amorphous In-Ga-Zn-O (In:Ga:Zn = 1:4:1), O atom (neighbours Ga at 1.85 Å (which has 4 O), Ga at 1.90 Å (5 O), In at 2.12 Å (6 O); 3.77 Å from the defect) at an O vacancy (charge +2; the missing O was bonded to 2 Ga and 1 Zn; nearest metals Zn at 2.0 Å, Ga at 2.4 Å, Ga at 3.0 Å, Zn at 3.5 Å and In at 3.6 Å), 1 eV broadening, energy scale calibrated to ZnO's measured peak by r2SCAN with a full core hole (remark: such values missed their lab check; a learned potential made the glass) => onset of the O K-edge absorption (where the cross-section reaches 0.25 Mb) 532.17 eV, centroid of the O K-edge absorption (over 528 to 548 eV) 539.19 eV, peak energy of the O K-edge absorption (1st of 2 peaks) 534.0 eV, peak energy of the O K-edge absorption (2nd of 2 peaks) 540.2 eV
the aqueous cleavage of the Ge-Ge bond of GeH(OH)2-GeH3 (a cluster model of germanium) by OH⁻ with N(CH3)4⁺, 3 further explicit waters, etchant at 1 mol/L, its parts already together, associative path by ωB97M-V/C-PCM//B3LYP-D4 (remark: this method missed its lab check) => Gibbs energy of the reactant complex relative to the separated reactants (25 °C) 1.8 kJ/mol, Gibbs energy of the first transition state relative to the separated reactants (Ge-O forms and 2 H transfers, 25 °C) 24.9 kJ/mol, Gibbs energy of the first intermediate relative to the separated reactants (adduct, 25 °C) 7.7 kJ/mol, Gibbs energy of the second transition state relative to the separated reactants (Ge-Ge breaks, 25 °C) 39.6 kJ/mol, Gibbs energy of the second intermediate relative to the separated reactants (with the bond broken and a new group on the center, 25 °C) 28.6 kJ/mol, Gibbs energy of the third transition state relative to the separated reactants (H transfer, 25 °C) 47.6 kJ/mol
O vacancy in the interfacial region of orthorhombic HfO2(100) on amorphous SiO2, 5.0 Å into the amorphous SiO2 from interface 1, total charge 0, reaction: Si-Si + H2O → Si-OH + H-Si by HSE06 hybrid DFT (remark: one path at one site in one model; may include a change elsewhere in the stack; the products have a lower arrangement; not checked against measurements) => energy of the final state relative to the neutral site alone and H2O in the gas -1.21 eV
added hydrogen atom in amorphous W36Si14N50, mean over cells, without zero-point energy by PBEsol on rescaled r2SCAN geometries (remark: not checked against measurements; a site's energy may be too low, if the glass itself settled; a learned potential made the glass) => solution energy at the most stable site (per atom, from H2 gas) -0.66 eV
Ru-for-Ta substitution in amorphous Ta50N32O18, mean over sites by r2SCAN meta-GGA (remark: not checked against measurements; a learned potential made the glass; some hops differ from the host atom's; sites were chosen for an easy hop of the host's atom) => binding energy to a neighbouring Ta vacancy (positive if they attract) -0.55 eV
clean GaAs (110) facet, reaction PH3(g) → PH2* + H* (dissociative adsorption; PH2 goes to the In atom and H to the As atom) at two bonded surface atoms (bare In and bare As), 1.35 nm² cell by HSE06-D3(BJ)//r2SCAN+rVV10 (remark: not checked against measurements; the adsorbed state is at another site) => adsorption energy before reaction (negative if bound) -0.95 eV
Cl occupying the oxygen site in amorphous 3:1:1 In-Ga-Zn oxide, at an O site originally bonded to Ga at 1.83 Å, In at 2.07 Å, In at 2.20 Å by HSE06 hybrid DFT (remark: a learned potential made the glass; not checked against measurements; one site in one model; includes a lasting rearrangement of the glass) => reaction energy of filling the O vacancy (negative if favourable) (from ½Cl2, charge 0 when empty and +1 when filled, Fermi level at the conduction band minimum) -2.13 eV, reaction energy of filling the O vacancy (negative if favourable) (from ½Cl2, charge +2 when empty and +1 when filled, Fermi level at the conduction band minimum) -2.27 eV
AlN(10-10) (clean surface), N atom (in C4H12N2Sn; bonded to 2 C and Sn) of reacted Sn(NMe2)4 (split into C4H12N2Sn (on Al and N), C2H6N (on Al and N) and C2H6N (on Al)), coverage 0.59 per nm² by r2SCAN ΔSCF on r2SCAN+rVV10 geometries (remark: not checked against measurements; other products may be lower) => core-level N 1s binding-energy shift (relative to N bonded to 2 C and Sn in gaseous Sn(NMe2)4) -1.36 eV, initial-state part of the N 1s shift (relative to N bonded to 2 C and Sn in gaseous Sn(NMe2)4) -0.37 eV, final-state (screening) part of the N 1s shift (relative to N bonded to 2 C and Sn in gaseous Sn(NMe2)4) -0.99 eV
(101) surface of α-cristobalite SiO2 with 4.9 Q³ silanols/nm², band of the antisymmetric N-C stretch of CH3 bonded to N (mixed with the rock of CH3 bonded to N; one mode per cell) at the reacting site after the step O-H* + SiMe2(NMe2)2 → O-SiMe2(NMe2)* + HNMe2, 1.6 nm² cell by r2SCAN+rVV10 (remark: such values missed their lab check in r2SCAN+rVV10; the product may have lower forms) => harmonic wavenumber 1152 cm-1
amorphous In2O3, H atom (neighbours In at 1.91 Å (which has 6 O), In at 1.98 Å (5 O); nearest O at 2.51 and 2.57 Å) at interstitial H (charge -1; as H on metal; nearest metals In at 1.9 Å, In at 2.0 Å, In at 2.8 Å, In at 3.3 Å and In at 3.6 Å) by LAK on r2SCAN geometries (remark: such values missed their lab check, which had only other elements; a learned potential made the glass; usually not the lowest form at this charge) => quadrupole coupling C_Q of ²H 0.039 MHz, field-gradient asymmetry η 0.63
corundum (Al2O3), C_O, net spin 1 μB at charge -1 and 0 μB at charge -2, in a metastable form at charge -2 by HISS (remark: such values missed their lab check) => relaxation energy (charge -1, from the geometry of charge -2) 1.40 eV, Huang Rhys factor (charge -1, from the geometry of charge -2) 18, effective phonon energy (charge -1, along the -1/-2 configuration coordinate) 70 meV, relaxation energy (charge -2, from the geometry of charge -1) 1.37 eV, Huang Rhys factor (charge -2, from the geometry of charge -1) 18, effective phonon energy (charge -2, along the -1/-2 configuration coordinate) 69 meV
IrSi [Pnma], F bound to the Si vacancy, F next to 4 Ir, including the vacancy's formation, F taken from F2 gas, removed Si referred to the pure element by PBEsol on rescaled r2SCAN geometries (remark: not checked against measurements) => solution energy (without zero-point energy) 2.20 eV, solution energy (with zero-point energy from r2SCAN) 2.21 eV
an extra Co atom in amorphous Zn2SiO4, Fermi level at mid-gap by HSE06 on r2SCAN geometries (remark: not checked against measurements; a learned potential made the glass) => most stable charge state 2 e
hydroxylated monoclinic HfO2(-111) with 2.3 terminal and 2.3 bridging OH per nm², ordered monolayer of the silanetriol C8H20O3Si (O-H* + R-Si(OH)3 → O-Si(OH)2R* + H2O, R = octyl), 4.58 molecules per nm², 2 per cell by rev-vdW-DF2 (remark: this kind of calculation missed its lab check; such tilts were far too large; the silanes aren't cross-linked) => mean tilt of the tails from the surface normal 18.5 degrees
amorphous indium-gallium oxide (2:1 In:Ga), O atom (bonded to 2 In and 1 Ga; 3.19 Å from the defect) at interstitial H (charge -1; as a hydroxyl; nearest metals Ga at 2.4 Å, In at 2.5 Å, In at 2.6 Å, In at 2.6 Å and In at 2.9 Å) by r2SCAN meta-GGA (remark: not checked against measurements; a learned potential made the glass; it may ionize in a larger cell; metals trap two of the electrons, and in HSE06 such forms are almost never as stable as charge +1; without the cell's charged background, about 0.2 eV higher per unit of positive charge; with the core hole its sign may differ) => initial-state O 1s binding-energy shift (relative to its element's mean in the defect-free film) 0.34 eV, initial-state O 1s binding-energy shift (relative to the same atom without the defect) -0.01 eV
amorphous indium-zinc oxide (1:1 In:Zn), O atom (bonded to 3 In; 3.26 Å from the defect) at an O vacancy (charge 0; the missing O was bonded to 1 In and 3 Zn; nearest metals In at 1.9 Å, Zn at 2.0 Å, Zn at 2.3 Å, Zn at 2.4 Å and In at 2.9 Å) by HSE06 on r2SCAN geometries (remark: such values missed their lab check; a learned potential made the glass; it may ionize in a larger cell) => quadrupole coupling C_Q of ¹⁷O 2.90 MHz
one N atom replacing one O atom in amorphous Ga-Zn oxide (Ga:Zn atomic ratio 1:1), at an O site originally bonded to Ga at 1.85 Å, Ga at 1.89 Å, Zn at 1.97 Å by HSE06 hybrid DFT (remark: a learned potential made the glass; not checked against measurements, and a related check on crystals missed; one site in one model; includes a lasting rearrangement of the glass) => transition level above valence band (+1/-1) 1.17 eV
perovskite CaTiO3:Nd,Al (3 Nd_Ca + 3 Al_Ti per 8 f.u.), one quasi-random cell, stress-free, space group P1 by r2SCAN+rVV10 (remark: not checked against measurements) => effective coordination number of Nd 8.9, largest displacement of Nd from its ideal site 0.20 Å, mean bond length of Ti 1.942 Å, shortest bond of Ti 1.872 Å, effective coordination number of Ti 5.9, largest displacement of Ti from its ideal site 0.09 Å
Si_Mo+V_S defect complex in free-standing 2H-MoS2 single layer by r2SCAN+rVV10+SOC (remark: such values missed their lab check) => transition level above valence band (+1/0) 0.07 eV, transition level below conduction band (+1/0) 1.66 eV, transition level relative to the vacuum level (+1/0) -6.05 eV, transition level above valence band (0/-1) 1.24 eV, transition level below conduction band (0/-1) 0.49 eV, transition level relative to the vacuum level (0/-1) -4.88 eV
bilayer of BiTeBr (Br-Bi-Te from the bottom) on BiTeBr (Te-Bi-Br from the bottom) in AbC AcB stacking, sites lettered from the bottom, anions in capitals by rev-vdW-DF2 (remark: not checked against measurements) => valence band maximum relative to the vacuum above -5.847 eV, conduction band minimum relative to the vacuum above -4.327 eV
reaction TiCpCl3(g) + 7/2 SiH4(g) → TiSi2(s) + 3/2 SiCl2(g) + 5/2 C2H2(g) + 7 H2(g) by RPBE//rev-vdW-DF2 (remark: this method missed its lab check, putting depositions too far uphill) => electronic reaction energy 7.56 eV, reaction free energy with each gas at 1 bar (200 °C) 2.94 eV, reaction free energy with each gas at 1 bar (300 °C) 2.09 eV, reaction free energy with each gas at 1 bar (400 °C) 1.22 eV
one P atom on a free-standing trigonal-prismatic (1H) WS2 monolayer with one missing S in each face at the closest possible spacing, where it lands by rev-vdW-DF2 on r2SCAN+rVV10 geometries => net spin moment 1 μB
extra germanium atom in an interstitial position near the boundary between HfO2/SiO2 and the (001) face of Si0.75Ge0.25 strained to match silicon, 1.4 Å into the amorphous SiO2 from interface 4, the lower (001) face of Si0.75Ge0.25 against SiO2, bonded to 3 O at charge +2, bonded to 1 H + 1 O + 2 Si at charge 0 by HISS (remark: one site in one model; a metastable level in HSE06; its depth differs with its charge; the same calculation in HSE06 missed its lab check) => transition level above valence band of Si0.75Ge0.25 (+2/+1) 0.32 eV
O-site vacancy in 1:5 Ga:Zn amorphous oxide (cation atomic ratio), 150-atom sample no. 6 by HSE06 hybrid DFT (remark: a learned potential made the glass; not checked against measurements; corrected for the glass's own relaxation) => long-range migration barrier from the deepest site (charge +2) 1.65 eV